amorphous Sb59S29Te12 / r2SCAN with HSE06's shift (remark: a learned potential made the glass; this method failed a lab check: Tauc gap, between like materials) / computed E_Tauc: 0.584 eV
RbAuThTe3 (space group #63) / r2SCAN+rVV10 / η of the EFG at Rb: 0.60 / V_zz(Au): -4.25 ×10²¹ V/m² / η of the EFG at Au: 0.17
MoNiP2 (space group #194) / r2SCAN + spin-orbit coupling (remark: The undoped crystal's own electrons and holes change the coefficient by 10 μV/K or more up to 10²¹ per cm³ at 300 K, up to 10²¹ at 600 K and up to 10²¹ at 900 K, and the second set's often at heavier doping and lower temperature too. Those values, of which some even have their sign reversed, hang on the overlap, and on giving electrons and holes the same relaxation time. r2SCAN can close a real gap. HSE06 gives these bands no gap) / undoped Seebeck coefficient α at 300 K (scattering rate ∝ DOS): 6 μV/K
Ni4PtSe8 (space group C2/m) / r2SCAN + spin-orbit coupling / MAE/V: 0.085 MJ/m³ / MCA energy: 0.065 meV per magnetic atom